DFT results

| Compound | Symmetry | Functional | Result |
|---|---|---|---|
| Rb2KPdCl4F2 | C2/m, #12 | DFT (r2SCAN) | mean F NN distance 1.971 Å; mean Cl NN distance 2.463 Å |
| SrZn2F6 | C2/m, #12 | DFT (r2SCAN) | mean F NN distance 2.006 Å |